Simulation summary

Q: What does Boltzmann equation in r²SCAN, with Ga's mass set to 27 give for monoclinic Ga2Al2GeO8 (C2/m, #12) (temperature: 300, grain: 20, mass of: Ga, mass: 27.0)?
A: The mean lattice thermal conductivity in grains of 20 nm at 300 K by the Boltzmann equation in r2SCAN, with one element's mass changed is 8.23 W/(m K).